{"formula": "Ba₃Ga₂GeSi", "sg": "Imm2", "xc": "DFT-r2SCAN", "elastic stiffness constant C44 [GPa]": 22.2, "elastic stiffness constant C55 [GPa]": 14.8, "elastic stiffness constant C66 [GPa]": 35.0}